First-principles data

The (100) surface of MnPt7Si2 (I4/mmm) (3.9 Å film) was studied in HSE12s (remark: not the ground state), where its workfunction equals 5.07 eV.

Within r2SCAN+rVV10, L21 YAg$_{2}$In(110) (9.7 Å film) is found to have a workfunction of 3.92 eV.

Within hybrid DFT (HSE06), the (100) surface of Y2Cu2Ga (Immm) (4.1 Å film) (remark: doubtful) is found to have a workfunction of 3.11 eV.

Within HISS, the (100) surface of EuPdGe3 (I4mm) (6.6 Å film) is found to have a workfunction of 4.13 eV.

Within BEEF-vdW, BaPd$_{2}$SnSb(010) (P2$_{1}$/m, monoclinic) (9.3 Å film) is found to have a workfunction of 4.00 eV.

Ta$_{3}$W$_{2}$Mo$_{3}$(100) (Immm, orthorhombic) (4.8 Å film) was studied in DFT-PBEsol, where its workfunction equals 3.98 eV.

Within DFT (r2SCAN), Y$_{2}$InN(001) (Cmcm, orthorhombic) (4.8 Å film) is found to have a workfunction of 2.90 eV.

RuRhPt$_{2}$Al$_{4}$(110) (P4mm, tetragonal) (10.9 Å film) was studied in DFT-PBEsol, where its workfunction equals 4.87 eV.

A (10-10) film of VIrGa (about 12 Å thick (on the ordered crystal's own axes), with In for the outermost Ga) was studied in hybrid DFT (HSE06), where its workfunction equals 4.41 eV.

Within rMS-RPBEl, Ti$_{2}$Fe(110) (I4/mmm, tetragonal) (8.3 Å film) is found to have a workfunction of 3.93 eV.

Within r2SCAN+SOC, ZrTiSn(101) (P4/nmm, tetragonal) (10.6 Å film) is found to have a workfunction of 2.84 eV.

Ag$_{7}$Al(100) (I4/mmm, tetragonal) (8.1 Å film) was studied in DFT (LDA), where its workfunction equals 4.54 eV.